Simulation summary

According to DFT-LDA, Ir7In (Fm-3m) has a formation enthalpy of 0.04 eV/atom. At the HSE06+D3(BJ) level, Sn2Pt2S6TeSe (Cm) (remark: doubtful: it includes the strain energy of another functional's geometry) shows a formation enthalpy of -0.51 eV/atom. At the BEEF-vdW level, Zr3S3Se2Te (P3m1) shows a formation enthalpy of -1.40 eV/atom. At the PET-OMAD-S (machine-learned potential) level, RbKAuP (P2_1/m) shows a formation enthalpy of -0.45 eV/atom. At the PET-MAD-S 1.6 (machine-learned potential) level, AlGa3N2As2 (P3m1) shows a formation enthalpy of -0.24 eV/atom. At the DFT (r2SCAN) level, AuIn3 (Pmm2) (remark: doubtful: it includes the strain energy of another functional's geometry) shows a formation enthalpy of -0.02 eV/atom. At the MACE-MPA-0 (machine-learned potential) level, TaAgAl (Imma) shows a formation enthalpy of 0.03 eV/atom. At the SG4 level, Hf2ZrRh (P4/mmm) shows a formation enthalpy of -0.45 eV/atom. At the PET-MAD-S 1.6 (machine-learned potential) level, HfSn3S6Se2 (R-3m) shows a formation enthalpy of -0.79 eV/atom. At the PET-MAD-S 1.6 (machine-learned potential) level, Hg2Zn3Se5 (R3m) shows a formation enthalpy of -0.60 eV/atom. At the hybrid DFT (HSE06) level, CaSnF6 (P312) (remark: doubtful: it includes the strain energy of another functional's geometry) shows a formation enthalpy of -3.18 eV/atom. According to DFT (r2SCAN), ZrNiCuIn (F-43m) has a formation enthalpy of -0.38 eV/atom.